Simulation summary

Q: What does optB88-vdW give for a neutral Ge vacancy in SiGe (space group C2/c) (64-atom cell, Si-rich) (remark: doubtful: it includes the strain energy of another functional's geometry)?
A: The defect formation enthalpy ΔH_f is 2.52 eV.

Q: What does GGA-PBE give for a neutral Mg vacancy defect (site 2 of 2) in ordered Mg0.6Zn0.4O (space group R-3m) (40-atom supercell, elemental reference states) (remark: doubtful: it includes the strain energy of another functional's geometry)?
A: The defect formation enthalpy ΔH_f is 7.51 eV.